| crystal | symmetry | functional | result |
|---|---|---|---|
| Ta14W6AsS39 | No. 6 | r2SCAN+rVV10 | rigidity modulus 36 GPa; elastic modulus 88 GPa |
| Bi4Sb3Cl21 | No. 146 | r2SCAN+rVV10 | average volume per atom 29.1 Å^3/atom |